alpha-Al2O3 (space group R-3c), interstitial S, in the lowest form on its migration path; r²SCAN (remark: a rival form or path lies close; not checked against measurements); relaxation volume in charge state -2 with the Fermi level at the valence band maximum: 25.5 Å^3; relaxation volume ΔV_rel of the -2 charge state, Fermi energy at the conduction band edge: 9.6 Å^3
PO(OMe)3 adsorbed on α-cristobalite SiO2(101) with 4.9 single silanols per nm², intact molecule, surface coverage 0.61 nm^-2; ωB97M-V//r2SCAN+rVV10 (remark: the same calculation in r2SCAN+rVV10 missed its lab check); adsorption energy, negative when adsorption is favourable: -1.05 eV
Cl at the Σ5 (210)[001] symmetric tilt grain boundary of Ir (fcc), Ir-site substitution, solute areal density 3.03 nm⁻²; PBEsol+SOC + Landauer transport (remark: the same calculation in r2SCAN missed its lab check on pure metals' clean boundaries; may not be converged); increase in resistance-area product over the clean boundary: 0.129 fΩ m²; specific resistance: 0.627 fΩ m²; average electron reflection coefficient: 55.1 %; Landauer conductance per unit area: 0.8784 ×10¹⁵ S/m²
one C atom replacing Si in the vicinity of the SiO2/4H-SiC(1-100) interface, 1.1 Å into the 4H-SiC from interface 1, at a site bonded to 3 C + 1 O; HISS (remark: one site in one model; a metastable level in HSE06; the same calculation in HSE06 missed its lab check); position of the +1/0 charge transition level relative to the valence-band maximum of 4H-SiC: 0.17 eV
adsorbate-free W(110), surface W atom (bonded to H and 10 W; level with the adsorbate-free surface's top heavy atom; one of 2 alike) beside reacted NH2 (split into NH (on W) and H (on W)), coverage 0.88 × 10¹⁴ cm⁻²; RPBE ΔSCF on r2SCAN+rVV10 geometries (remark: its lab check passed, but had no case like this; other products may be lower); W 4f7/2 binding energy (referenced to the Fermi level, calibrated to one measured line): 31.22 eV; W 4f7/2 BE shift from the substrate signal: -0.17 eV
(010) surface of fluorinated β-Ga2O3, 11.6 F atoms/nm², reaction Ga* + 3 F* + 3 HCOOH(g) → Ga vacancy + Ga(HCOO)3(g) + 3 HF(g) at a top Ga atom (originally bonded to 3 F and 2 O), in-plane supercell area: 1.37 nm2; r2SCAN+rVV10 (remark: this method missed its lab check on which materials etch; the surface is metastable, as it has a lower form); energy of the overall reaction per atom removed: 4.24 eV
polar orthorhombic (Pca21) Hf0.5Zr0.5O2 with Y on 6.25% of the cation sites and compensating vacancies on 1.56% of the O sites, stress-free, one quasi-random Hf15Zr15Y2O63 cell, uniform polarization reversal with the polar and spacer layers swapping roles; HSE06 on r2SCAN+rVV10 geometries; calculated energy band gap (at the transition state): 5.2 eV
Mo(110) surface with a 1/2 ML (2×1) oxygen overlayer in threefold sites, surface Mo atom (bonded to O and 10 Mo, and to C of the adsorbate; 1.0 Å below the adsorbate-free surface's top heavy atom) beside intact adsorbed CO, coverage 0.89 × 10¹⁴ cm⁻²; r2SCAN on r2SCAN+rVV10 geometries; ground-state partial charge on Mo from Bader analysis: 0.62 e; final-state Bader charge of Mo, including the core-hole charge: 0.17 e